First-principles data

formula; symmetry; case; functional; result
Gd2BaSe3; P-3m1, no. 164; with the lattice vectors of BaLa2Se3; PBEsol+SOC; "density of states N(E) averaged over approximately EF ± 0.2 eV 1.756 states/eV per atom; largest single-site spin moment (m_max) 6.584 Bohr magnetons; maximum on-site orbital magnetic moment (absolute value) 0.371 Bohr magnetons"
In6Ca2SiGe; Amm2, no. 38; -; DFT (LDA); density of states N(E) averaged over approximately EF ± 0.2 eV 0.338 states/eV per atom